- IGZO (space group P2/m, No. 10), pair made of a Si atom occupying a Ga lattice site and a Si atom occupying a Ga lattice site, Ga and Zn ordered in rows, charge +2, Ci but nearly C2h symmetry, local vibrational mode: the highest of 8: r²SCAN fractional contribution to the mode's kinetic energy from the larger contributor of 2 oxygen atoms 1.62 Å from the defect's silicon 0.28, KE(O)/KE(mode) for O at 1.62 Å from defect Si (lower ratio of 2 such atoms) 0.28, fraction of the mode's kinetic energy on one of the two Si atoms of the defect 0.20, fraction of the mode's kinetic energy on the other of the two defect Si atoms 0.19
- Si-doped tetragonal Hf0.5Zr0.5O2 (P42/nmc) with 18.8% of the cation sites substituted, fully relaxed, single Hf13Zr13Si6O64 SQS: r2SCAN+rVV10 (remark: the tetragonal cell is distorted, and is tetragonal only on average) effective coordination number of oxygen 2.4, mean bond length around O 1.956 Å